{"compound": "Ga-Zn-O in the amorphous phase (Ga:Zn at. ratio 5:1)", "system": "O atom (bonded to 2 Ga and 1 Zn; 3.63 Å from the defect) at an O vacancy holding one H (charge +1; as H on metal; the missing O was bonded to 2 Ga and 1 Zn; nearest metals Ga at 1.7 Å, Zn at 2.0 Å, Ga at 2.5 Å, Ga at 2.8 Å and Ga at 3.2 Å)", "method": "r²SCAN", "remark": "not checked against measurements; a learned potential made the glass; without the cell's charged background, about 0.2 eV higher per unit of positive charge; with the core hole its sign may differ", "initial-state O 1s binding-energy shift (relative to its element's mean in the defect-free film) [eV]": -0.38, "initial-state O 1s binding-energy shift (relative to the same atom without the defect) [eV]": 0.12}
{"compound": "HCO adsorbed on Ru(0001) precovered with 11.8 O per nm²", "system": "1.02 nm² cell", "method": "optB88-vdW//rev-vdW-DF2", "remark": "the same calculation in rev-vdW-DF2 missed its lab check on clean surfaces", "formation energy (against CH4(g), H2O(g) and H2(g)) [eV]": 1.91}
{"compound": "ordered Hf0.5Zr0.5O2", "space_group": "P-1, no. 2", "system": "Re_{Hf} center, alloy with an ordered atomic arrangement", "method": "r²SCAN with HSE06 band edges", "remark": "such peaks were too low in GaN", "emission peak if radiative (hole capture at charge 0) [eV]": 1.73}
{"compound": "4H-silicon carbide", "space_group": "P63mc, no. 186", "system": "Cl_{C}-C_{i}, at a hexagonal (h) C lattice site, total spin moment 0 μB in the +1 charge state and 1 μB in the 0 charge state, a metastable rather than ground state in the +1 charge state", "method": "DD-r²SCAN", "remark": "it has rearranged away from the named sites; such values missed their lab check", "vertical emission energy if radiative (electron capture at charge +1) [eV]": 0.57, "vertical photoionization energy (electron release from charge 0) [eV]": 1.63, "vertical emission energy if radiative (hole capture at charge 0) [eV]": 1.87, "vertical photoionization energy (hole release from charge +1) [eV]": 2.93}
{"compound": "reaction Rh(CH2CHCHCH2)(Cp)* → Rh(CH2CHCCH2)(Cp)* + H* on Rh(211) precovered with 7.9 O per nm²", "system": "A = 1.78 nm²", "method": "harmonic transition-state theory on r²SCAN+rVV10//rev-vdW-DF2", "remark": "the same calculation in rev-vdW-DF2 missed its lab check on clean surfaces' barriers; the surface itself rearranges; the layer rearranges into a higher form than its reference, and a lower one may exist; the slab's lower magnetic state isn't used; may be too fast, as any rise to the separated fragments isn't counted", "log10 of the forward rate constant in s⁻¹ (200 °C)": 4.9, "log10 of the forward rate constant in s⁻¹ (300 °C)": 6.5, "log10 of the forward rate constant in s⁻¹ (400 °C)": 7.6, "log10 of the reaction probability per collision from the gas (300 °C, if the layer doesn't block it)": 0.0}
{"compound": "SiO2(101) (α-cristobalite, 4.9 Cl/nm²)", "system": "etch step (*O)3SiCl + H2O(g) → (*O)2SiCl(OH) + *OH (H2O breaking the Si-O back bond), in-plane cell area of 1.63 nm²", "method": "HSE06-D3(BJ)//r²SCAN+rVV10 with a ωB97M-V cluster correction", "remark": "not checked against measurements", "adsorption energy before reaction (negative if bound) [eV]": -0.19, "reaction energy (from the separated reactants to the product) [eV]": -0.02}
{"compound": "baddeleyite-type hafnia", "system": "Lu_{Hf}-Ti_{Hf}, charge 0, spin 1/2, about C1 symmetry, nucleus: Ti with 7 O at 1.82 to 2.24 Å, part of the defect, 2.08 Å from the atom with the most spin", "method": "DD-PBE0 on HSE06 geometries", "remark": "not checked against measurements", "quadrupole coupling eQVzz/h of ⁴⁷Ti [MHz]": 21.7}
{"compound": "alpha-aluminum oxide", "system": "Ru_{Al} center, charge +1, spin 1, about C1 symmetry, nucleus: O with 3 Al at 1.89 to 2.06 Å and 1 Ru at 1.98 Å, 1.98 Å from the atom with the most spin", "method": "HSE06", "net p spin on the atom (in its PAW sphere) [electrons]": 0.033}
{"compound": "elementary step Si3H8* → SiH3SiHSiH3* + H* on the Ni/Si-terminated NiSi(111) surface precovered by 0.6 iPr-dad nm⁻²", "system": "1.54 nm² cell, iPr-dad: 1,4-diisopropyl-1,4-diazabutadiene", "method": "harmonic transition-state theory on r²SCAN+rVV10//rev-vdW-DF2", "remark": "the same calculation in rev-vdW-DF2 missed its lab check on clean surfaces' barriers; an adsorbed state may be short-lived; getting through the layer probably has a higher barrier; no saddle, as the path falls straight to the products", "log10 of the forward rate constant in s⁻¹ (200 °C)": 13.0, "log10 of the forward rate constant in s⁻¹ (300 °C)": 13.1, "log10 of the forward rate constant in s⁻¹ (400 °C)": 13.1}
{"compound": "an intermediate of the gas-phase ligand exchange TiF4 + SnCl4 → TiClF3 + SnCl3F", "system": "singlet, with both the old and the new bonds", "method": "PBE0-D3(BJ)//ωB97X-D3(BJ)", "remark": "not checked against measurements", "enthalpy at 298 K relative to the separated reactants [kJ/mol]": 32.6}
{"compound": "w-aluminum nitride", "system": "Ca_{Al}-Sc_{Al}, charge 0, spin 1/2, about C1 symmetry, nucleus: N with 4 Al at 1.85 to 1.90 Å, 2.78 Å from the atom with the most spin", "method": "HSE06", "isotropic ¹⁴N hyperfine coupling a [MHz]": 4.21, "axial ¹⁴N hyperfine coupling b (A∥ = a + 2b) [MHz]": 3.71, "quadrupole coupling eQVzz/h of ¹⁴N [MHz]": -0.12, "field-gradient asymmetry η": 0.57, "net spin on the atom (in its Voronoi cell) [electrons]": 0.064, "net s spin on the atom (in its PAW sphere) [electrons]": 0.002}
{"compound": "cubic SrTiO3", "space_group": "Pm-3m", "system": "Re on Ti's site", "method": "HSE06", "remark": "spin-orbit coupling matters here, and is left out; a less sure level; less sure for a partly filled d or f shell; a charge may not be stable; the host's gap is unsure", "transition level above valence band (+2/+1) [eV]": 2.29, "transition level below conduction band (+2/+1) [eV]": 1.04, "transition level above valence band (+1/0) [eV]": 2.46, "transition level below conduction band (+1/0) [eV]": 0.87}
{"compound": "amorphous In-Zn oxide (In:Zn = 1:5)", "system": "Zn atom (bonded to 4 O at 1.95 to 2.03 Å) (the lower in coupling of 2 such), defect-free, quenched sample 4", "method": "r²SCAN", "remark": "such values missed their lab check; a learned potential made the glass", "quadrupole coupling C_Q of ⁶⁷Zn [MHz]": -10.0, "field-gradient asymmetry η": 0.63}
{"compound": "vitreous Hf2Si2O5N2", "system": "reaction Si-O + NH3 → Si-NH2 + H-O of one molecule with one Si-O bond, for the bond that gave the lowest TS in the search", "method": "rev-vdW-DF2 on r²SCAN+rVV10 geometries", "remark": "barely checked against measurements; a learned potential made the glass; probably about 0.2 eV too low, to judge by coupled cluster on molecules; the search is unsure in glasses with a metal; includes the molecule's move from another atom, where it may react more easily", "activation barrier (from the molecule's lowest state beside the bond) [eV]": 1.77}
{"compound": "perovskite-type BaTiO3 in which niobium replaces 1 of the titanium atoms and nitrogen replaces 1 of the oxygen atoms in 8 formula units", "system": "lowest-energy configuration found, zero stress, space group Cm, pseudocubic axes with a ≤ b ≤ c", "method": "r²SCAN+rVV10", "remark": "this method missed its lab check; the cell is polar, so this may be a frozen ferroelectric's response", "soft-mode frequency along a [cm-1]": 167, "soft-mode frequency along b [cm-1]": 167, "soft-mode frequency along c [cm-1]": 167, "soft-mode share of the ionic permittivity along a": 0.26, "soft-mode share of the ionic permittivity along b": 0.26, "soft-mode share of the ionic permittivity along c": 0.22}
{"compound": "TiAl3", "space_group": "I4/mmm", "system": "interstitial I, I takes a site of Al and pushes that atom out, under 1 bar each of HI and H2, if no compound forms", "method": "r²SCAN", "remark": "not checked against measurements; the lowest interstitial has a host atom off its site, which may take a high barrier to reach; a lower, broken-up form of the interstitial isn't counted", "log10 of the solubility in I atoms per host atom (100 °C)": -76.4, "log10 of the solubility in I atoms per host atom (400 °C)": -44.7, "log10 of the solubility in I atoms per host atom (800 °C)": -29.9}
{"compound": "orthorhombic titanium digermanide", "space_group": "Fddd, no. 70", "system": "brittle cleavage parallel to the (001) crystallographic plane, C54 structure, axes b < a < c, cut between atomic planes 2.19 Å apart, with Ti and Ge outermost on both sides, reconstructed in a cell of 5.04 × 8.63 Å", "method": "PBEsol on rescaled r²SCAN geometries", "remark": "not checked against measurements; the slab may have begun to change phase, so it may depend on the thickness", "relaxed work of separation (both faces together, for the lowest structure found in r2SCAN) [J/m²]": 3.70}
{"compound": "rearranged form of fluorinated β-Ga2O3(010), with terminal F and bridging F", "system": "recoil ejection of O from the surface, O atom 3.01 Å below the topmost atom, with 4 O-Ga bonds to the surface, 11.9 eV recoil along the outward surface normal, 1.37 nm² cell, 0 K, single trajectory", "method": "r²SCAN molecular dynamics", "gain in potential energy (at 4.58 fs) [eV]": 1.44, "gain in potential energy (at 9.69 fs) [eV]": 3.62, "gain in potential energy (at 15.37 fs) [eV]": 4.84, "gain in potential energy (at 23.47 fs) [eV]": 7.31, "gain in potential energy (at 34 fs) [eV]": 8.73, "gain in potential energy (at 47.88 fs) [eV]": 8.96}
{"compound": "Al(CH3)ClI on Al/Cu-terminated θ-CuAl2(101)", "method": "r²SCAN+rVV10//rev-vdW-DF2", "remark": "the same calculation in rev-vdW-DF2 missed its lab check", "adsorption energy (negative if bound) [eV]": -1.81, "formation energy (against Al(s), CH4(g), HCl(g), HI(g) and H2(g)) [eV]": -3.24}
{"compound": "H-passivated Si0.5Ge0.5(100)-2×1 surface with one H atom per dimer atom", "system": "band of the symmetric C-H stretch of CH3 bonded to C (3 modes per cell) at the reacting site after the step Si-H* + Hf(NEtMe)4 → Si-Hf(NEtMe)3* + HNEtMe, simulation cell of 1.2 nm²", "method": "PBEsol", "remark": "one random arrangement of the alloy; the product may have lower forms", "harmonic wavenumber (intensity-weighted mean) [cm-1]": 2950}
{"compound": "the gas-phase ion-pair formation e⁻ + Pt(NH2)(acac) → Pt(NH2)⁺ + acac⁻ + e⁻", "system": "acac: acetylacetonato", "method": "ωB97M-V//ωB97X-D3(BJ)", "remark": "not checked against measurements", "thermochemical threshold energy at 0 K [eV]": 9.06}
{"compound": "Sc-substituted m-phase Hf0.25Zr0.75O2 (P21/c) with a Sc cation fraction of 12.5% and a compensating O-vacancy fraction of 3.12%", "system": "σ = 0, single SQS configuration, Zr21Hf7Sc4O62", "method": "r²SCAN+rVV10", "mean Born effective charge of Sc [e]": 3.90, "mean Born effective charge of Zr [e]": 5.21, "mean Born effective charge of Hf [e]": 5.13, "mean Born effective charge of O [e]": -2.59}
{"compound": "bixbyite indium(III) oxide", "system": "N_{O}-V_{In}, In site type: 6 × O at mean 2.19 Å, spin polarization 0 μB at q = +2 and 1 μB at q = +1", "method": "HISS", "remark": "it has rearranged away from the named sites; one charge is never the lowest (negative U); such values missed their lab check", "vertical photoionization energy (electron release from charge +1) [eV]": 2.40}
{"compound": "hydroxylated rutile SnO2(110), with 4.7 terminal OH and 4.7 bridging OH per nm²", "system": "ordered monolayer of the aminosilane C10H17NSi (O-H* + R-SiMe2(NMe2) → O-SiMe2R* + HNMe2, R = phenyl), 3.11 molecules/nm², 2 per cell", "method": "r²SCAN+rVV10 on rev-vdW-DF2 geometries", "remark": "not checked against measurements; sensitive to the slab's thickness", "reaction energy per molecule (from the uncoated surface and the gas, negative if favourable) [eV]": -0.42}